DFT results

the second intermediate in the aqueous cleavage of the Sc-O bond of Sc(OH)F(H2O)-OSc(OH)2(H2O) (a cluster model of Sc2O3) by H3PO4, 3 further explicit waters, etchant at 1 mol/L, a path on which the metal first binds the new group; at this point: with the bond whole and a new group other than water on the metal by B3LYP-D4/C-PCM -> Sc-O bond distance (bond to the leaving group) 2.535 Å
second saddle point on the path by which F⁻ cleaves the Sc–O bond of the Sc₂O₃ model compound Sc(OH)₂(H₂O)-OSc(OH)₂(H₂O) in water, 3 further explicit waters, etchant at 1 mol/L, a path on which the metal first binds the new group; at this point: Sc-O breaks by B3LYP-D4/C-PCM -> Sc-O bond distance (bond to the leaving group) 3.085 Å, magnitude of the imaginary wavenumber 74 cm^-1
first TS of the aqueous Sc(OH)₂(H₂O)-OSc(OH)₂(H₂O) + HCl reaction (Sc-O bond breaking, cluster model of Sc₂O₃), 3 further explicit waters, etchant at 1 mol/L, its parts already together, a path on which the metal first binds the new group; at this point: Sc-Cl forms by B3LYP-D4/C-PCM -> Sc-O bond distance (bond to the leaving group) 2.081 Å, magnitude of the imaginary wavenumber 45 cm^-1, interatomic distance r(Sc-Cl) for the developing bond 3.773 Å, angle θ between the incipient bond and the bond to the leaving group (LG) 85 deg
third intermediate in the aqueous cleavage of the Sc-O bond of Sc(OH)2(H2O)-OSc(OH)2(H2O) (a cluster model of Sc2O3) by HF2⁻, 3 further explicit waters, etchant at 1 mol/L, a path on which the metal first binds the new group; at this point: with the bond whole and a new group other than water on the metal by B3LYP-D4/C-PCM -> Sc-O bond distance (bond to the leaving group) 2.346 Å
gas-phase proton-transfer reaction ScCl₃ + CH₃OH → Sc(CH₃O)Cl₂ + HCl by ωB97X-D3(BJ) -> length of the new scandium–oxygen bond in the first reaction product 1.82 Å, Sc–O Mayer bond order in the first product (new bond) 1.03, charge on Sc in the first product from Hirshfeld population analysis 0.74 e, H-Cl distance (new bond, second product) 1.28 Å, MBO(H–Cl) for the new bond in the second product 0.99
third transition state for cleavage of the Sc–O bond in the Sc₂O₃ cluster model Sc(OH)₂(H₂O)-OSc(OH)₂(H₂O) by HF₂⁻ in aqueous solution, 3 further explicit waters, etchant at 1 mol/L, a path on which the metal first binds the new group; at this point: 2 H transfers by B3LYP-D4/C-PCM -> Sc-O bond distance (bond to the leaving group) 2.280 Å, magnitude of the imaginary wavenumber 1094 cm^-1
first TS of the aqueous Sc(OH)₂(H₂O)-OSc(OH)₂(H₂O) + HF reaction (Sc-O bond breaking, cluster model of Sc₂O₃), 3 further explicit waters, etchant at 1 mol/L, a path on which the metal first binds the new group; at this point: Sc-F forms by B3LYP-D4/C-PCM -> Sc-O bond distance (bond to the leaving group) 2.093 Å, magnitude of the imaginary wavenumber 94 cm^-1, interatomic distance r(Sc-F) for the developing bond 3.007 Å, angle θ between the incipient bond and the bond to the leaving group (LG) 85 deg
TS2 (ScF₂(H₂O)-OSc(OH)₂(H₂O) + HF, Sc–O cleavage, Sc₂O₃ cluster model, aq.), 3 further explicit waters, etchant at 1 mol/L, a path on which the metal first binds the new group; at this point: Sc-O breaks by B3LYP-D4/C-PCM -> Sc-O bond distance (bond to the leaving group) 3.065 Å, magnitude of the imaginary wavenumber 79 cm^-1
gaseous Sc(OSiMe3)3 by PBE0-D3(BJ) -> d_Sc-O (central atom-ligand bond) 1.886 Å, IAO charge on the central Sc 1.50 e, net Bader charge on the Sc center 2.13 e